Simulation summary

1. Sn2ZnNiYb2 (space group Pmc21): DFT-r2SCAN mean atomic volume 21.4 Å^3/atom
2. Ta2HfN (space group P4/nmm): DFT-r2SCAN mean atomic volume 15.1 Å^3/atom